First-principles data

Compound, Case, Functional, Remark, Principal ²⁵Mg hyperfine value (smallest in size) [MHz], Principal ²⁵Mg hyperfine value (middle in size) [MHz], Principal ²⁵Mg hyperfine value (largest in size) [MHz]
MgO, "N_O, charge +2, spin 1/2, about C2v symmetry, nucleus: Mg with 5 O at 2.01 to 2.11 Å and 1 N at 2.33 Å, 2.33 Å from the atom with the most spin, mean of 2 alike", HSE06, this charge is never the stable one; the isotropic part lacks core polarization, 0.28, 0.33, -2.70